Computed values

crystal, symmetry, system, functional, remark, result
Sn4Au2Pd(0 1 0) surface, C2/m, 4.2 Å thick film, r2SCAN+SOC, -, DOS within ~0.2 eV of EF 0.534 states/eV per atom
AgNi4La2P3, P-4m2, "neutral antisite Ag on the Ni sublattice (site 3 of 3), 30-atom host supercell, chemical potentials taken from the elemental phases", r²SCAN, doubtful: it includes the strain energy of another functional's geometry, energy of formation 1.40 eV
In2Ag3Au2(1 0 0) surface, C2/m, 9.6 Å thick film, r²SCAN, -, average nearest-neighbor distance 2.839 angstrom; z_max − z_min of the slab's atomic positions 8.670 angstrom; minimum interatomic distance 2.787 angstrom
Sr2PtPd3Ga4, P-4m2, "Pb substituting for Ga (site 1 of 3), 1 in 16", PET-OMAD-S (machine-learned potential), -, energy of substitution 0.77 eV
ordered AlP0.5As0.5, P-4m2, "neutral P monovacancy, 32-atom host supercell, chemical potentials taken from the elemental phases", MACE-MPA-0 (machine-learned potential), -, energy of formation 3.60 eV
ordered In0.5Ga0.5Se, P4/mmm, -, MACE-MPA-0 (machine-learned potential), -, volume 24.1 Å³ per atom
ordered K1.5Na0.5ZnSn, Pm, "neutral K monovacancy (site 2 of 3), 32-atom host supercell", HSE, "doubtful: the moment doesn't fit the electron count, so bands are partly filled on this k-mesh", theoretical widest DOS gap near the Fermi level EF 0.287 eV; theoretical energy separation between the highest filled and lowest empty states 0.000 eV; net μ_spin per cell 0.750 Bohr magnetons; highest spin moment of any atom 0.114 Bohr magnetons
GaAl2Fe9, P-3m1, -, r²SCAN, -, "DOS within ~0.4 eV of EF 0.454 states/eV per atom; spin polarization near EF -45.85 %; modulus of rigidity (Hill average) 44.99 GPa; Hill-averaged Young's modulus 124.0 GPa; highest spin moment of any atom 2.579 Bohr magnetons; E_mix (ref. Fe3Ga and Fe3Al, both Pm-3m) 1.337 meV atom⁻¹"